Calculated properties

A C atom (in C3H7Cl2Si; bonded to 2 H and 2 C) of the adsorbed product of the step O-H* + Si(nPr)Cl3 → O-Si(nPr)Cl2* + HCl on amorphous SiO<sub>2</sub> with 4.1 OH groups/nm² (coverage 0.69 per nm²) was studied in HSE06 ΔSCF on r2SCAN+rVV10 geometries (remark: its lab check passed, but had no case like this; one small patch, and a learned potential made the glass; the surface is metastable, as it has a lower form; the product may have lower forms), where its C 1s binding energy (referenced to the vacuum level of the adsorbate-free surface, calibrated to one measured line) equals 290.51 eV. Within spin-polarized r2SCAN+rVV10 on geometries relaxed without spin, the Cr(110)/wz-AlN(0001)/Cr(110) heterostructure under short-circuit conditions (8 cation planes thick, bcc Cr strained to fit the film, abrupt single-domain model) (remark: the same calculation in HSE06 missed its lab check) is found to have an n-type SBH (polarization away from the interface) of 2.12 eV, a Schottky barrier for electrons Φ<sub>Bn</sub> (P toward the contact) of 3.01 eV, a φ<sub>Bp</sub> at the interface where P points from the electrode into the film of 2.83 eV and a φ<sub>Bp</sub> at the interface where P points from the film into the electrode of 1.94 eV. Within RPBE, HCHO adsorbed on bare TiN(100) (coverage 0.86 per nm², intact) is found to have a closest bonding distance of adsorbate O to surface Ti of 1.85 Å. the reaction Hdmap* → dmap* + H* on Cu(111) (Hdmap: 1-dimethylamino-2-propanol, dmap: 1-dimethylamino-2-propoxide) was studied in rev-vdW-DF2, where its stretched O-H bond length in the TS geometry (bond breaking) equals 1.48 Å, its magnitude of the imaginary vibrational wavenumber at the saddle point, slab kept rigid equals 1055 cm^-1, its net adsorbate charge at the transition state from Bader analysis equals -0.40 e and its ZPE correction to the forward barrier equals -0.20 eV. monoclinic (P21/c) HfO2 with Al on 6.25% of the cation sites, Sc on 6.25% of the cation sites and compensating vacancies on 3.12% of the O sites (stress-free, one quasi-random Hf28Al2Sc2O62 cell) was studied in HSE06 hybrid DFT (remark: not checked against measurements), where its average high-frequency dielectric constant ε<sub>∞</sub> equals 4.15. Within rev-vdW-DF2//r2SCAN+rVV10, the reaction Ru(acac)* → Ru(acac)(g) at the added Ru atom (originally bonded to 3 Ru) on Ru(0001) with an adatom (1.57 nm² cell) (remark: not checked against measurements; another spin state is close in energy; its electronic state is in doubt) is found to have an E<sub>des</sub> of the etch product of 5.11 eV. Within ωB97M-V//r2SCAN+rVV10, the etch reaction NiCl2(s) + CH3SH(g) → NiCl(SCH3)(g) + HCl(g) of bulk crystalline NiCl<sub>2</sub> (R-3m) (remark: only r2SCAN+rVV10 has a lab check's verdict) is found to have an overall reaction energy per removed atom of 3.11 eV. the gas-phase dissociative ionization e⁻ + SiH3(dmp) → SiH2(dmp)⁺ + H + 2 e⁻ (dmp: 3-dimethylaminopropyl) was studied in B2GP-PLYP-D3(BJ)//ωB97X-D3(BJ) (remark: not checked against measurements), where its thermochemical threshold E<sub>th</sub>(0 K) equals 7.85 eV. Within r2SCAN meta-GGA, LiIrIn2 (Fm-3m) (remark: not checked against measurements) is found to have an In p-state weight in the summed PDOS at E<sub>F</sub> of 49 % and an In d-state weight in the summed PDOS at E<sub>F</sub> of 1 %. Within DFT-LDA, wurtzite Al0.75Sc0.25N with Ga on 16.7% of the cation sites ((0001) film at -1% biaxial strain, one quasi-random Al28Sc12Ga8N48 cell, single domain) (remark: not checked against measurements) is found to have a stiffness tensor element c<sub>11</sub> of 331 GPa, a stiffness tensor element c<sub>12</sub> of 161 GPa, a stiffness tensor element c<sub>13</sub> of 136 GPa, a stiffness tensor element c<sub>33</sub> of 274 GPa and a stiffness tensor element c<sub>44</sub> of 90 GPa. Within r2SCAN-D4//ωB97X-D3(BJ), the gas-phase dissociative electron attachment e⁻ + Zn(NEt2)2 → Zn(NEt2) + NEt2⁻ (remark: not checked against measurements) is found to have a thermochemical threshold E<sub>th</sub>(0 K) of 2.33 eV. single tantalum adatom on suspended monolayer MoSe<sub>2</sub> (1H polytype) without defects was studied in rev-vdW-DF2 on r2SCAN+rVV10 geometries (remark: not checked against measurements; the top is a crossing of two electronic states; a trap on the path costs more to leave; the highest hop lies on one face, not in the crossing), where its penetration barrier through the sheet from the landing site equals 0.23 eV. Within DD-PBE0 on HSE06 geometries, Na substituting for Hf (NaHf) in monoclinic HfO<sub>2</sub> (charge -2, spin 1/2, about C1 symmetry, nucleus: Hf with 7 O at 1.94 to 2.28 Å, 2.1 Å from the atom with the most spin) (remark: this charge is never the stable one; the isotropic part lacks core polarization) is found to have a ¹⁷⁷Hf isotropic hyperfine parameter a<sub>iso</sub> of -20.2 MHz and a ¹⁷⁷Hf anisotropic hyperfine parameter b (A∥ = a + 2b) of 1.47 MHz. Within DFT (PBEsol), a lone Mo atom adsorbed on W(110) with both in-plane lattice constants expanded by 3% (remark: the same calculation in r2SCAN+rVV10 missed its lab check on metal adatoms) is found to have an adsorption energy relative to the free atom (negative = bound) of -6.453 eV. Within optB88-vdW//rev-vdW-DF2, an adsorbed layer of CN on Si-terminated CoSi<sub>2</sub>(111) (1.12 nm² cell) (remark: not checked against measurements) is found to have an adsorbate formation energy, averaged over all adsorbates at 0.9/nm², with respect to CH<sub>4</sub>(g), NH<sub>3</sub>(g) and H<sub>2</sub>(g) of 2.44 eV, an adsorbate formation energy, averaged over all adsorbates at 3.6/nm², with respect to CH<sub>4</sub>(g), NH<sub>3</sub>(g) and H<sub>2</sub>(g) of 2.46 eV, an adsorbate formation energy, averaged over all adsorbates at 5.4/nm², with respect to CH<sub>4</sub>(g), NH<sub>3</sub>(g) and H<sub>2</sub>(g) of 2.46 eV, an adsorbate formation energy, averaged over all adsorbates at 8.1/nm², with respect to CH<sub>4</sub>(g), NH<sub>3</sub>(g) and H<sub>2</sub>(g) of 2.51 eV and an adsorbate formation energy, averaged over all adsorbates at 9.0/nm², with respect to CH<sub>4</sub>(g), NH<sub>3</sub>(g) and H<sub>2</sub>(g) of 2.61 eV. Within r2SCAN meta-GGA, a molecule of N<sub>2</sub> occupying an interstice in an amorphous oxide of In and Zn in the atomic ratio 1:3 (charge 0, as an N2 molecule, with N bonded to Zn at 2.06 Å, and N bonded to Zn at 2.46 Å) (remark: a learned potential made the glass) is found to have a N–N bond distance of 1.098 Å, a maximum harmonic wavenumber ν̃_max of the defect atoms, host held fixed of 2329 cm^-1 and an average net Bader charge on that N of -0.07 e. CH<sub>3</sub>C(C)O adsorbed on the Mo (321) facet was studied in RPBE//rev-vdW-DF2 (remark: the same calculation in rev-vdW-DF2 missed its lab check), where its formation energy relative to CH<sub>4</sub>(g), H<sub>2</sub>O(g) and H<sub>2</sub>(g) equals 2.38 eV. Within PBEsol + Boltzmann transport with a constant relaxation time, CaZnSn (P63/mmc) (r2SCAN structure) (remark: the same calculation in r2SCAN missed its lab check on Hall coefficients for a constant mean free path; the mean Hall coefficient's sign depends on the scattering that is assumed; so anisotropic that a polycrystal's value can lie far from the mean) is found to have an ordinary R<sub>H</sub> at 295 K (H ∥ a, low-field limit, negative if electron-like) of 21.9 ×10⁻¹⁰ m³/C, a low-field ordinary Hall coefficient R<sub>H</sub> at 295 K for B ∥ c of 50.7 ×10⁻¹⁰ m³/C and a directional mean of the ordinary Hall coefficient for ω<sub>cτ</sub> ≪ 1 at 295 K (R<sub>H</sub> < 0 for electrons) of 31.5 ×10⁻¹⁰ m³/C. the gas-phase reaction Ru(dmp)3 → Ru(dmp)2 + dmp (dmp: 3-dimethylaminopropyl) was studied in ωB97M(2)//PBE0-D3(BJ) (remark: not checked against measurements), where its BDE_298 equals 196.7 kJ/mol. Within RPBE//r2SCAN+rVV10, the reaction O(surface) + 2 HBr(g) → 2 Br(surface) + H2O(g) on rutile TiO<sub>2</sub> with 5.2 substitutions per nm² (2 Br for one O) on its originally clean (110) facet (1.15 nm² cell) (remark: not checked against measurements; a rebuilt layer, which a real surface needn't reach; sensitive to the slab's thickness) is found to have a mean differential reaction energy over the range from zero to this coverage of -0.02 eV and an average reaction energy from 3.5 per nm² to this coverage of -0.33 eV. Within LAK, L12 TiPt<sub>3</sub> (r2SCAN structure) is found to have a ⟨v<sub>F</sub>⟩ of 4.86 ×10⁵ m/s. Within PBE0-D3(BJ)//ωB97X-D3(BJ), the gas-phase dissociative ionization e⁻ + Zn(CH2SiMe3)Cl → Zn(CH2SiMe3) + Cl⁺ + 2 e⁻ (remark: not checked against measurements) is found to have a thermochemical threshold E<sub>th</sub>(0 K) of 17.58 eV. Ta on C's site in 3C-SiC (F-43m) (charge +1, Ta relaxed off the site, no free-carrier scattering) was studied in HSE06 (partly with r2SCAN force constants) + T-matrix and Boltzmann transport (remark: the same calculation in r2SCAN missed its lab check on dopants that give free carriers; the defect's scattering is probably a little low; may not be converged in the phonon mesh; rough, as it's largely extrapolated to long waves; from a small supercell, whose images affect the defect strongly), where its lattice part of the thermal conductivity at 300 K with 1 × 10²¹ defects per cm³ equals 36.3 W/mK. the gas-phase ion-pair formation e⁻ + Zn(iBu) → Zn⁺ + iBu⁻ + e⁻ was studied in ωB97M-V//ωB97X-D3(BJ) (remark: not checked against measurements), where its thermochemical threshold E<sub>th</sub>(0 K) equals 9.88 eV.